First-principles data

Crystal	Case	Functional	Remark	Result
clean W(110)	reaction [C2H5O]* + Mo(cht)(CO)3 → [C2H5O]Mo(cht)(CO)2* + CO (Mo(cht)(CO)3 = tricarbonyl(cycloheptatriene)molybdenum) at a full inhibitor layer of ethanol (bound by EtOH → C2H5O* + ½ H2; 6.7 per nm²), less one molecule per cell,, surface cell area 1.48 nm², p = 10 Pa	transition-state theory on r2SCAN+rVV10	not checked against measurements; from a constrained structure, not a true saddle; other bonds change too; the reference layer relaxed to a lower form; the top is only an upper limit; the top may be a constrained point on the way into the layer; with estimated vibrations	log10 of the prefactor of the reaction from the adsorbed state in s⁻¹ (250 °C) 9.8; log10 of the rate constant of the reaction from the adsorbed state in s⁻¹ (250 °C) -3.1
bare (010) surface plane of NiSi (Pnma indexing, shortest cell edge along b)	bis(ethylcyclopentadienyl)ruthenium adsorbed on a full inhibitor layer of butanethiol (bound by BuSH → C4H9S* + H*; 4.4 per nm²), surface cell area 1.13 nm²	transition-state theory on rev-vdW-DF2//r2SCAN+rVV10	not checked against measurements; the slab has a lower form; with estimated vibrations	Arrhenius activation energy of molecular desorption (250 °C) 0.59 eV; log10 of the rate constant of molecular desorption in s⁻¹ (150 °C) 11.2; log10 of the rate constant of molecular desorption in s⁻¹ (250 °C) 12.6
clean Ru(0001)	bis(acetylacetonato)dioxomolybdenum adsorbed, surface cell area 1.57 nm², p = 10 Pa	transition-state theory on r2SCAN+rVV10	a bond of the adsorbed molecule is much longer than in the gas	log10 of the equilibrium fractional coverage by the intact molecule, ignoring reactions (250 °C) 0.0
amorphous HfO₂ surface with an OH density of 6.7 nm⁻²	reaction O-H* + Hf(NO3)4 → O-Hf(NO3)3* + HNO3 at a full inhibitor layer of aniline (bound by aniline + OH* → C6H6N* + H2O; 4.2 per nm²), less one molecule per cell,, surface cell area 1.19 nm²	HSE06-D3(BJ)//r2SCAN+rVV10	not checked against measurements; from a constrained structure, not a true saddle; one patch of a glass that a learned potential made	transition-state energy (relative to the separated reactants) -0.14 eV; activation barrier (from the adsorbed state) 0.64 eV; shift of the transition-state energy by the inhibitor (inhibited less uninhibited surface, each at its best site) 1.35 eV